Task: estimate the optB88-vdW result for Al2AsGaP2 (11-20) (space group No. 156) (5.9 Å slab).
Answer: ionization potential 5.66 eV

Q: What does HSE06@PBE give for HgMgS3Zn (11-20) (space group No. 156) (7.9 Å slab)?
A: The calculated band gap is 2.85 eV.

Task: estimate the PBEsol result for the (100) surface of Si5C (space group Imm2) (5.3 Å film).
Answer: mean distance to the nearest neighbour 2.026 Å, distance between the film's outermost nuclei 4.266 Å and shortest distance between two atoms 1.803 Å

Task: estimate the PBE result for CoNiSi2 (100) (space group No. 4) (4.4 Å slab).
Answer: density of states within about 0.2 eV of the Fermi level 0.622 states/eV per atom

Q: What does PBE+D4 give for a neutral Te-on-Bi antisite (site 3 of 4) in Bi4Sb2Te5Se (space group P3m1) (36-atom cell) (remark: doubtful)?
A: The net spin moment of the cell is 0.000 μB and the largest spin moment on one atom is 0.000 μB.

Q: What does MACE-MPA-0 (machine-learned potential) give for hcp palladium (10-10) (space group No. 194) (14.1 Å slab)?
A: The surface energy is 1.36 J/m2.
Measurements on Pd (fcc, Fm-3m) find a mean surface energy of 2.1 J/m².

Task: estimate the MACE-MPA-0 (machine-learned potential) result for the (010) surface of Al4PAsSb2 (space group Cm) (10.4 Å film).
Answer: surface energy 0.52 J/m2

Task: estimate the PBE result for Cd substituting for Al (next to 2 As and 2 P) in Al2InGaP3As (space group Cm) (1 in 12).
Answer: lattice constant a 13.41 Å, lattice constant b 4.001 Å, lattice constant c 6.960 Å, mean distance from the doped site to its 4 nearest neighbours 2.563 Å and change in volume per atom 0.818 %

Q: What does r2SCAN+rVV10 give for the neutral N(i) defect in w-boron nitride (36-atom cell, N-rich growth conditions) (remark: doubtful: it includes the strain energy of another functional's geometry)?
A: The formation energy is 9.09 eV.

Task: estimate the LDA result for Au3Cu3Sn2 (space group No. 38).
Answer: lattice constant a 4.239 Å, lattice constant b 6.020 Å and lattice constant c 10.10 Å

Q: What does LDA give for the (11-20) surface of CrP (space group P63/mmc) (6.0 Å film) (remark: doubtful)?
A: The mean distance to the nearest neighbour is 2.192 Å, the distance between the film's outermost nuclei is 4.746 Å and the shortest distance between two atoms is 2.147 Å.

Task: estimate the PBE result for the N(O) defect (site 2 of 2) in ordered In1.5Ga0.5O3 (space group No. 146) (1/24 substitution).
Answer: net spin moment of the cell 1 μB and largest spin moment on one atom 0.580 μB